First-principles data

Within optB88-vdW//rev-vdW-DF2, the reaction MoCp2Cl2* + SiH3* → MoCp2Cl* + SiH3Cl* on Mo(110) (remark: the same calculation in rev-vdW-DF2 missed its lab check; the barrier may be far too high, as the path may not begin at the reactant's lowest pose; only an estimate, as no saddle converged) is found to have an activation barrier with respect to the separately adsorbed reactants of 1.87 eV.
Within optB88-vdW//rev-vdW-DF2, the reaction Ru(chd)(CO)3* + O* → Ru(cyclo[CH2CHCHCHCHCH])(CO)3* + OH* on Ru(0001) precovered with 5.0 O per nm² (1.59 nm² cell, chd: 1,3-cyclohexadiene) (remark: the same calculation in rev-vdW-DF2 missed its lab check on clean surfaces' barriers) is found to have an activation barrier with respect to the separately adsorbed reactants of 1.29 eV.